The O–Si complex (O_N–Si_B) in cubic boron nitride (F-43m) (in the q = 0 charge state) was studied in r²SCAN, where its Bader charge on a single B atom at 1.9 Å from the defect centre, the lower of 2 distinct values there equals 1.05 e, its B Bader charge averaged over 2 atoms of the type with the higher signed value among 2 types 1.9 Å from the defect center equals 2.25 e, its atoms-in-molecules (AIM) charge of one nitrogen atom 2.0 Å from the defect's center equals -2.21 e, its avg. Bader charge (2 N sites, 2.3 Å from defect center) equals -2.26 e, its avg. Bader charge (4 N sites, 2.6 Å from defect center) equals -2.19 e and its atoms-in-molecules (AIM) charge of one nitrogen atom 2.8 Å from the defect's center equals -2.24 e.